{"compound": "alpha-PbF₂(001) surface", "space_group": "Pnma", "system": "7.8 Å film", "method": "GGA-PBE", "surface energy [J/m2]": 0.2}
{"compound": "β-SbO₂(001) surface", "system": "3.9 Å film", "method": "PBE+D3(BJ)", "remark": "doubtful: it includes the strain energy of another functional's geometry", "surface energy [J/m2]": 1.1}
{"compound": "In2AsSb", "space_group": "Pmn21", "system": "(100) surface, 9.1 Å film", "method": "GGA-PBE", "surface energy [J/m2]": 0.4}
{"compound": "tetragonal TiNbN₂(001) surface", "space_group": "I4₁/amd", "system": "6.4 Å film", "method": "MACE-MPA-0 (machine-learned potential)", "surface energy [J/m2]": 1.1}